DFT results

formula	space group	case	theory	remark	result
α-cristobalite SiO2(101) with 4.9 single silanols per nm²	-	reaction O-H* + SiMe3(NMe2) + H2O → O-SiMe3* + HNMe2 + H2O (first ligand exchange), 1.63 nm² cell	r2SCAN+rVV10	-	Si-O internuclear distance across the new bond in the optimized product structure 1.67 Å
InGaZnO4 in a low-density amorphous state at 5.24 g/cm³	-	In atom (with a share of the trapped electrons; neighbours O at 2.08, 2.20, 2.25 and 2.32 Å; nearest metal In at 2.74 Å; 4.47 Å from the defect) at interstitial H (charge -1; as a hydroxyl; nearest metals Zn at 2.5 Å, In at 2.7 Å, In at 2.7 Å, Zn at 3.1 Å and In at 3.3 Å)	r2SCAN meta-GGA	a learned potential made the glass; it may ionize in a larger cell; metals trap two of the electrons, and in HSE06 such forms are almost never as stable as charge +1; includes a lasting rearrangement of the glass	number of s electrons gained within the atom's sphere on introducing the defect 0.14
beta-Ga2O3	C2/m	N on O's site, on the O site with 4 Ga neighbours at a mean 2.01 Å, net spin 1 μB at charge 0 and 0 μB at charge -1, in a metastable form at charge 0	r2SCAN meta-GGA	from an extrapolated curve; such barriers missed their lab check, and real ones can be far lower	Marcus barrier for electron capture in charge state 0 0.19 eV
amorphous Ta2O5 with 4.7 OH per nm²	-	reaction O-H* + Hf(NMe2)4 → O-Hf(NMe2)3* + HNMe2 (Hf(NMe2)4 = tetrakis(dimethylamido)hafnium) at a full inhibitor layer of (dimethylamino)trimethylsilane (bound by SiMe3(NMe2) + H* → SiC3H9* + C2H7N; 3.9 per nm²), less one molecule per cell,, 1.27 nm² cell, gas at 10 Pa	transition-state theory on ωB97M-V//r2SCAN+rVV10	not checked against measurements; an unconfirmed saddle; one patch of a glass that a learned potential made; the slab has a lower form; with estimated vibrations	log10 of the net rate per site in s⁻¹ at 150 °C, for this reaction in the absence of competing ones -0.7; log10 of the net rate per site in s⁻¹ at 250 °C, for this reaction in the absence of competing ones -1.6; log10 of the net rate per site in s⁻¹ at 350 °C, for this reaction in the absence of competing ones -2.2
Sc-substituted m-phase HfO2 (P21/c) with a Sc cation fraction of 6.25% and a compensating O-vacancy fraction of 1.56%	-	lattice-matched to the polar phase's (111) plane under +2% biaxial strain, own minimum-energy orientation, cation disorder from a single Hf30Sc2O63 SQS	r2SCAN+rVV10	-	⟨Z*⟩ of Sc 3.90 e; ⟨Z*⟩ of Hf 5.13 e; ⟨Z*⟩ of O -2.57 e
Zr(NMe2)4 adsorbed on fluorinated wurtzite ZnO(10-10), with 11.9 F per nm²	-	coverage 0.50 per nm², intact	r2SCAN+rVV10	the surface is metastable, as it has a lower form; a bond of the surface opens	adsorbate charge state from Bader charge analysis (net charge, electron gain negative) 0.42 e; vacuum energy level shift on adsorption -1.48 eV
Ta4N3	I4/mmm	copper diffusion via vacancies, ordered alloy, substitutional on the Ta site, paired with a Ta vacancy	PBEsol on r2SCAN geometries	the same calculation in r2SCAN missed its lab check	Q at fixed vacancy concentration 3.83 eV
gaseous SiCl2(SMe2)	-	name: dichloro(dimethyl sulfide)silicon	binary-encounter-Bethe (BEB) theory on Hartree-Fock orbitals with an ωB97M-V threshold	not checked against measurements	total ionisation cross section σ_ion for 10 eV electrons 0.489 Å²; total ionisation cross section σ_ion for 12 eV electrons 1.17 Å²; total ionisation cross section σ_ion for 15 eV electrons 3.32 Å²; total ionisation cross section σ_ion for 20 eV electrons 7.58 Å²; total ionisation cross section σ_ion for 30 eV electrons 13.5 Å²; total ionisation cross section σ_ion for 50 eV electrons 18.0 Å²